DFT results

| formula | symmetry | system | method | remark | defect formation energy [eV] |
|---|---|---|---|---|---|
| La2Ir2Ni | C2/m | neutral H interstitial, 30-atom cell, from the pure elements | HSE06 | doubtful: it includes the strain energy of another functional's geometry | -0.39 |
| PtSnTa2Se8 | #156 | neutral vacant selenium site (VSe) (site 7 of 8), 36-atom supercell, referenced to the pure elements | r²SCAN | doubtful: it includes the strain energy of another functional's geometry | 2.59 |
| Sc2Mn3Al | R-3m | neutral Mn vacancy, 24-atom cell, from the pure elements | HSE06 | doubtful: it includes the strain energy of another functional's geometry | 0.48 |
| Ti6ZnSn | #200 | neutral vacant tin site (VSn), 32-atom supercell, referenced to the pure elements | PBEsol | - | 3.74 |
| AuSb | #225 | neutral vacant antimony site (VSb), 32-site supercell, μ_Sb at the Sb-rich limit | AM05 | doubtful: it includes the strain energy of another functional's geometry | 1.35 |
| V7Pd | I4/mmm | neutral V vacancy (next to 4 Pd and 10 V), 32-atom cell, V-rich | PET-MAD-S 1.6 (machine-learned potential) | - | 1.90 |
| MnBi2Te4 | #2 | neutral vacant bismuth site (VBi) (7-fold site), 28-atom supercell, referenced to the pure elements | MACE-MPA-0 (machine-learned potential) | not the ground state | 0.71 |
| CuCoNiO4 | #74 | neutral vacant copper site (VCu), 28-atom supercell, referenced to the pure elements | r²SCAN+rVV10 | doubtful: it includes the strain energy of another functional's geometry | 2.03 |
| ScTiCu4Al2 | #123 | neutral copper-on-aluminum antisite (CuAl) (8-fold site), 32-atom supercell, referenced to the pure elements | PET-OMAD-S (machine-learned potential) | - | 0.91 |
| Pd9ZnBi2 | #123 | neutral zinc-on-palladium antisite (ZnPd) (site 4 of 4), 24-atom supercell, referenced to the pure elements | r²SCAN | - | -0.21 |
| TlAsSe3 | #4 | neutral vacant selenium site (VSe) (site 2 of 3), 40-atom supercell, referenced to the pure elements | r²SCAN | - | 0.43 |
| Hf2PdNi9 | #123 | neutral vacant nickel site (VNi) (site 4 of 4), 48-atom supercell, referenced to the pure elements | SevenNet-l3i5 (machine-learned potential) | - | 1.20 |